Task: estimate the SOGGA result for HfPd (P2_1/m, no. 11).
Answer: density of states N(E) averaged over approximately E_F ± 0.4 eV 0.717 states/eV per atom

Q: What does r2SCAN+D3(BJ) give for Al2HfN2 (C2/m, no. 12)?
A: The density of states N(E) averaged over approximately E_F ± 0.4 eV is 0.280 states/eV per atom.

Q: What does LDA give for ordered Ba0.5Sr0.5MgSi0.5Ge0.5 (Imm2, no. 44)?
A: The density of states N(E) averaged over approximately E_F ± 0.4 eV is 0.180 states/eV per atom.

Task: estimate the HISS result for BaTiMnAs2O (Pmmm, no. 47).
Answer: density of states N(E) averaged over approximately E_F ± 0.4 eV 0.126 states/eV per atom, spin polarization near the Fermi level 6.41 % and maximum atom-resolved spin moment 4.154 μ_B

Task: estimate the HSE06 result for Ba4NiPt (P2/m, no. 10).
Answer: density of states N(E) averaged over approximately E_F ± 0.4 eV 0.533 states/eV per atom and alloy formation enthalpy from the R-3m parent compounds Ba2Pt and Ba2Ni 2.000 meV per atom

Task: estimate the PBEsol result for RhInSn (Ima2, no. 46).
Answer: density of states N(E) averaged over approximately E_F ± 0.4 eV 0.477 states/eV per atom, maximum phonon frequency at Γ (simulation cell) 229.7 1/cm and alloy formation enthalpy from the I4/mcm parent compounds RhSn2 and RhIn2 -0.813 meV per atom

Task: estimate the rMS-RPBEl result for ordered Ba0.5Sr0.5GaAl (P4mm, no. 99).
Answer: density of states N(E) averaged over approximately E_F ± 0.4 eV 0.322 states/eV per atom

Task: estimate the PBEsol result for Sn5GeSi3C3 (Cm, no. 8).
Answer: density of states N(E) averaged over approximately E_F ± 0.4 eV 0.137 states/eV per atom